Calculated properties

formula  symmetry  method  result
MgGeS3  C2/m, #12  r2SCAN+rVV10  mean atomic volume 21.9 Å3/atom
Sc4SbAs2Se  P2/m, #10  DFT-r2SCAN  mean atomic volume 21.7 Å3/atom
C11H12NO5P  P21, #4  r2SCAN+rVV10  n(C 2p) per atom summed over filled states 2.7; normalized first moment of the occupied C 2p projected density of states about the VBM -4.74 eV; n(H 1s) per atom summed over filled states 0.7; normalized first moment of the occupied H 1s projected density of states about the VBM -5.18 eV; n(P 3p) per atom summed over filled states 1.9; normalized first moment of the occupied P 3p projected density of states about the VBM -2.99 eV
SrPtGa  P213, #198  DFT-r2SCAN  DOS at the Fermi level (SOC included) 0.42 per eV per atom